{"formula": "o-HfO2(100)/a-SiO2 heterostructure", "case": "Hf atom (bonded to 7 O at 2.02 to 2.34 Å; 4.0 Å into the orthorhombic HfO2 from the interface) in a stack", "xc": "HSE", "remark": "one small model of the interface", "q_IAO(Hf) in the ground state [e]": 1.54}